Calculated properties

Ge3C2(110) (space group Imm2), 8.1 Å film by PBEsol => surface energy γ 1.8 J/m²
potassium phosphide (KP) (space group P212121), (100) surface, 15.0 Å film by PET-OMAD-S (machine-learned potential) => surface energy γ 0.4 J/m²
Y5SbBi4(100) (space group Immm), 8.8 Å film by PBEsol => surface energy γ 1.1 J/m²
rubidium dysprosium oxide (RbDyO2) (space group R-3m), (11-20) surface, 3.5 Å film by PBEsol => surface energy γ 0.7 J/m²
AuSn intermetallic (space group P4/mmm), (110) surface, 14.6 Å film by PET-OMat-S (machine-learned potential) => surface energy γ 0.4 J/m²
Cu2InSi (space group P21/m), (001) surface, 12.5 Å film by PBEsol => surface energy γ 0.8 J/m²
Nb3Rh intermetallic (space group Fm-3m), (110) surface, 9.0 Å film by optB88-vdW (remark: doubtful: it includes the strain energy of another functional's geometry) => surface energy γ 2.4 J/m²
Cu5In intermetallic (space group P-62m), (10-10) surface, 11.9 Å film by HSE06 (remark: doubtful: it includes the strain energy of another functional's geometry) => surface energy γ 1.5 J/m²
vanadium hafnium tantalum carbide (VHf2TaC4) (space group R-3m), (11-20) surface, 4.7 Å film by r²SCAN+SOC (remark: doubtful: it includes the strain energy of another functional's geometry) => surface energy γ 3.6 J/m²
RhCo5Ni2 intermetallic (space group Pmmn), (100) surface, 8.1 Å film by HSE06 (remark: doubtful: it includes the strain energy of another functional's geometry) => surface energy γ 1.5 J/m²
cadmium mercury telluride (Cd4HgTe5) (space group Cm), (010) surface, 6.9 Å film by HSE06 => surface energy γ 0.2 J/m²
barium thorium copper sulfide (Ba2ThCu2S5) (space group C2/m), (010) surface, 8.1 Å film by r²SCAN => surface energy γ 0.8 J/m²